Computed values

At the DFT-PBEsol level, Hg$_2$InSe(110) surface [#12] (3.9 Å film) shows a CBM depth below vacuum of 3.93 eV.
At the r2SCAN+rVV10 level, neutral $\mathrm{Co_{Nb}}$ in NbCoAs [#62] (24-atom cell) shows a DOS near E$_F$ (about ±0.4 eV) of 0.522 states/eV per atom, a spin polarization near the Fermi level of 0.90 %, a total magnetization of the cell of 7.448 μB and a highest spin moment of any atom of 1.730 μB.
According to DFT-r2SCAN, KTlCu$_2$Cl$_4$ [#23] has a cell volume per atom of 26.5 Å³ per atom.
According to DFT-r2SCAN, $\mathrm{Tl_{In}}$ (site 2 of 2) in Zr$_3$In [#194] (1 in 8) has an energy of substitution of 0.58 eV.
At the TM level, CrCoP(001) surface [#62] (13.1 Å film) shows a net spin moment of 0.63 μ_B/atom.
According to DFT (LDA), Ni$_2$TlSe$_2$(101) surface [#139] (3.7 Å film) has a DOS near E$_F$ (about ±0.2 eV) of 0.814 states/eV per atom.
At the TM level, RhAuCu$_2$(110) surface [#123] (5.8 Å film) shows a vacuum work function of 5.02 eV.
At the DFT-PBEsol level, NiCu$_5$(11-20) surface [#164] (3.8 Å film) shows a vacuum work function of 4.56 eV.
According to DFT-r2SCAN, $\mathrm{Si_{P}}$ in HgSbP [#156] (1 in 24) has a lattice constant a of 3.869 Å, a lattice constant c of 5.823 Å, a doped-site bond distance d$_{avg}$, averaged over the 6 nearest neighbours of 2.772 Å and a relative change in volume per atom of -0.031 %.
At the DFT-PBEsol level, $\mathrm{Ag_{Sr}}$ in orthorhombic SrCuO$_2$ (1 in 8) shows an energy of substitution of 5.71 eV.
According to DFT-r2SCAN, SnHgS2 [P-1] has a cell volume per atom of 24.2 Å³ per atom.
At the DD-r2SCANH level, $\mathrm{Cl_{F}}$ (next to 1 Mg and 2 Mn) in MgMnF$_4$ [#14] (1 in 24) shows a computed maximum gap around the Fermi energy of 8.573 eV, a computed energy gap between occupied and unoccupied states of 8.573 eV, a total magnetization of the cell of 0.000 μB and a highest spin moment of any atom of 4.535 μB.
At the DFT-PBEsol level, the (101) surface of PrFe2Si2 [I4/mmm] (3.6 Å film) shows a DOS near E$_F$ (about ±0.2 eV) of 0.938 states/eV per atom, a spin polarization near the Fermi level of 51.42 % and a highest spin moment of any atom of 0.757 μB.
At the optB86b-vdW level, a slab model of the (10-11) surface of aluminum (about 11 Å thick, with Co for the outermost Al) shows a vacuum work function of 4.60 eV.
At the optPBE-vdW level, a neutral H interstitial in In4AsSb3 [Pmm2] (32-atom cell, from the pure elements) (remark: doubtful: it includes the strain energy of another functional's geometry) shows a defect formation energy of 1.49 eV.
According to DFT-r2SCAN, AlTiSiN(10-10) surface [#186] (4.9 Å film) (remark: doubtful: the cells may differ in a second way, such as a distortion that only some of them made, so their differences needn't come from the stated change) has a specific surface energy of 1.29 J m⁻².